## HgSiO3 (C2/m, No. 12)
MACE-MPA-0+D3(BJ) (machine-learned potential) results
remark: without LO-TO splitting
ω_max(Γ): 918 cm^-1

## 3C-SiC, +1% biaxial strain in the (111) plane, other dimensions held
GFN1-xTB (tight binding) results
lowest zone-centre optic mode frequency (negative when imaginary): 662.0 cm^-1

## fluorite-type CoSi2 (Fm-3m, No. 225), +1.5% biaxial strain in the (001) plane
GFN1-xTB (tight binding) results
lowest zone-centre optic mode frequency (negative when imaginary): 282.9 cm^-1

## TaVSe5 (I4mm), at 3 GPa
DFT-PBEsol results
dilatation ΔV/V: -6.735 %